Computed values

Crystal & Symmetry & System & Functional & Remark & Result \\
\hline
AgAl$_3$As$_2$Te$_2$ & P-4m2, no. 115 & terbium substituting for silver, in the growth that favours it most & r²SCAN+rVV10 with HSE06 band edges & further charges may be stable & formation energy with Fermi level at valence band top (charge +2) 0.90 eV; formation energy with Fermi level at valence band top (charge +1) 1.84 eV \\
Al2GeSe & I-42d & (001) surface, ending in half a plane of Al over GeSe, from the bulk band edges & HSE06 hybrid DFT & - & ionization energy 5.97 eV \\
LiBeN (lithium beryllium nitride) & #14 & V_Be & HSE06 hybrid DFT & - & transition level above valence band (0/-1) 1.37 eV; transition level below conduction band (0/-1) 2.53 eV; transition level above valence band (-1/-2) 1.80 eV; transition level below conduction band (-1/-2) 2.10 eV \\
La2O2(O2) & C2/m & (001) surface, ending in O over La, from the bulk band edges & HSE06 hybrid DFT & - & ionization energy 6.11 eV \\
IO2F & P212121 & (101) surface, ending in F over O, from the bulk band edges & r²SCAN+rVV10 & - & ionization energy 7.69 eV \\
copper diselenite & #15 & (100)-oriented surface, Se-terminated, with 2 O beneath & r²SCAN+rVV10 & - & moment within spheres of topmost atoms (Cu) 0.64 μB \\
HfTaC2 (hafnium tantalum carbide) & #123 & (100)-oriented surface, terminated by a half layer of HfC, with TaC beneath & r2SCAN meta-GGA & - & outer atoms move out from slab middle (Hf) -0.16 Å; outer atoms move out from slab middle (C) -0.20 Å \\
zinc telluride & #186 & Sb_Te, 2b position, (x, y, z) = (1/3, 2/3, 0.47), growth chemical potentials giving the defect its lowest E_form & r²SCAN+rVV10 with HSE06 band edges & - & formation energy with Fermi level at valence band top (charge +1) 1.15 eV; formation energy with Fermi level at valence band top (charge 0) 0.79 eV; formation energy with Fermi level at valence band top (charge -1) 1.25 eV \\
orthorhombic silicon diarsenide & #55 & Se_As, 4h site at (0.05, 0.89, 0.5), under the most favorable growth conditions for the defect & r²SCAN+rVV10 with HSE06 band edges & further charges may be stable & formation energy with Fermi level in mid gap 0.91 eV \\
MoRu3 & P63/mmc & (10-10) surface, ending in 2 Ru over MoRu & r2SCAN meta-GGA & - & tensile surface stress averaged over directions 2.9 N/m \\
B2 ScAl & #221 & dilute Si dopant & r2SCAN meta-GGA & it replaces Al & heat of solution at saturation 1.10 eV; change of volume -2.8 Å³ per solute atom \\
MnP-type RhSb & - & V_Rh×, Rh-rich regime & r2SCAN meta-GGA & - & defect formation energy 1.12 eV \\
ScIn(BO3)2 & #148 & (01-12)-oriented surface, terminated by a half layer of O, with a half layer of B2O2, a half layer of O and ScIn beneath & r2SCAN meta-GGA & - & surface energy 1.08 J/m2 \\
Rh2MnGa intermetallic & #225 & (110)-oriented surface, Rh2MnGa-terminated, with Rh2MnGa beneath & r2SCAN meta-GGA & - & tensile surface stress averaged over directions 2.7 N/m \\
Pt4Zn3Al & I4/mmm & (114) surface, ending in Pt4Zn3Al over Pt4Zn3Al & r2SCAN meta-GGA & - & work function 5.02 eV \\
CaB4S7 & #31 & Cl_S, Wyckoff position 4b at (0.12, 0.33, 0.47) & HSE06 hybrid DFT & - & transition level above valence band (+1/0) 2.75 eV; transition level below conduction band (+1/0) 1.02 eV; transition level above valence band (0/-1) 2.96 eV; transition level below conduction band (0/-1) 0.81 eV \\